First-principles data

surface reaction SiH2Cl2_ads → SiHCl2_ads + H_ads on single-crystal W(110) by r2SCAN+rVV10//rev-vdW-DF2 (remark: the same calculation in rev-vdW-DF2 missed its lab check; it probably has a faster way to split) => Ea from the adsorbed reactant 0.05 eV, ETS relative to the gas-phase reactant -3.12 eV
gas-phase reaction Ge(GeH3)Cl3⁻ → GeCl3 + GeH3⁻ by ωB97M-V//ωB97X-D3(BJ) (remark: not checked against measurements) => E_diss at 0 K 2.66 eV
CuAl2 (I4/mcm), Zr migration by the vacancy mechanism, on Al's site, paired with a vacancy of Al by r2SCAN meta-GGA => Bader charge of Zr in the lowest-energy configuration 1.31 e, m_Zr, lowest-energy state 0.0 Bohr magnetons, relaxation volume in the lowest-energy state -6.2 Å³, shortest Zr-Al distance in the lowest-energy state 2.87 angstrom, shortest Zr-Cu distance in the lowest-energy state 3.18 angstrom
interstitial hydrogen near the interface between amorphous Al2O3 and the underlying amorphous InGaZn4O7, distance to interface 2 = 6.9 Å, in a-InGaZn4O7, CN(O) = 1 at q = +1, CN(In) = 1 and CN(Zn) = 1 at q = -1, EF - E_VBM(a-InGaZn4O7) = 0, μ referenced to H2 molecules by HISS (remark: one site in one model; not checked against measurements) => E_f (q = -1) 3.34 eV
silicon (Si), pair made of germanium at a substitutional site and zinc at a substitutional site, charge 0, spin 1, about Cs symmetry, nucleus: Si with 4 Si at 2.36 to 2.37 Å, 7.73 Å from the atom with the most spin, mean of 2 alike by HSE06 hybrid DFT (remark: the ground state is unsure) => Voronoi spin population of the atom 0.033 electrons, net s-electron spin within the atom's projector augmented-wave sphere 0.002 electrons, integrated p spin density inside the atomic PAW sphere 0.014 electrons, d-orbital spin population in the atom's PAW sphere 0.001 electrons
beta-ZrF4 (100), reaction Zr* + 4 F* + Zn(C2H5)2(g) → Zr vacancy + ZrF3(C2H5)(g) + ZnF(C2H5)(g) at a top Zr atom (originally bonded to 6 F), periodic surface cell, 1.54 nm² in area by ωB97M-V//r2SCAN+rVV10 (remark: r2SCAN+rVV10 missed its lab check on which materials etch) => total reaction energy per atom removed 4.64 eV
clean Si0.5Ge0.5(001)-(2×1) strained to Si (−2.0%), reaction SiH2Cl2(g) → SiHCl2* + H* (dissociative adsorption; SiHCl2 goes to the Si atom and H to the Ge atom) at the two atoms of one dimer (bare Si and bare Ge), slab model with a 2.36 nm² lateral cell by RPBE//r2SCAN+rVV10 (remark: not checked against measurements; one random arrangement of the alloy) => ΔE_ads before reaction (negative if bound) 0.12 eV, reaction energy from separated reactants to product -1.20 eV
gas-phase DEA channel AlH2(NiPr2) + e⁻ → AlH2⁻ + NiPr2 by ωB97M-V//ωB97X-D3(BJ) (remark: not checked against measurements) => thermodynamic energy threshold E_thr at 0 K 2.94 eV